First-principles data

formula  symmetry  functional  computed E_gap [eV]
Mn3Cr9S16  No. 160  r2SCAN  0.00